First-principles data

1. non-crystalline Ga-Zn oxide of metal composition Ga:Zn = 2:1, Ga atom (bonded to 4 O at 1.81 to 1.87 Å), defect-free, quenched sample 8: r2SCAN (remark: such values missed their lab check; a learned potential made the glass; the sign means little, as η is near 1) ⁷¹Ga NMR quadrupolar coupling parameter C_Q 11.7 MHz, asymmetry ηQ of the quadrupole coupling tensor 0.93
2. amorphous Ga-Zn oxide (Ga:Zn = 5:1), Ga atom (bonded to 6 O; 3.66 Å from the defect) at an O vacancy with one H 2.8 Å away (charge -1; as H on metal; the missing O was bonded to 3 Ga; the metals nearest to the vacant site are Ga at 1.5 Å, Ga at 1.6 Å, Ga at 2.3 Å, Ga at 2.9 Å and Ga at 3.1 Å): LAK on r2SCAN geometries (remark: such values missed their lab check; a learned potential made the glass; metals trap two of the electrons) ⁷¹Ga NMR quadrupolar coupling parameter C_Q -21.4 MHz